Simulation summary

compound; symmetry; case; theory; calculated Eg^dir [eV]
monoclinic ScInGa2N4; P2/m; +2% uniaxial strain along [001]; MN15-L; 1.618